Calculations on the gas-phase dissociative electron attachment e⁻ + ScCl2(OSiMe3) → ScCl(OSiMe3)⁻ + Cl with CCSD(T)//ωB97X-D3(BJ) (remark: not checked against measurements; spin-contaminated) yield a thermodynamic threshold energy at 0 K of 4.04 eV.
Calculations on the gas-phase dissociative electron attachment e⁻ + SeMePh → SeMe + Ph⁻ with PBE0-D3(BJ)//ωB97X-D3(BJ) (remark: not checked against measurements) yield a thermodynamic threshold energy at 0 K of 2.20 eV.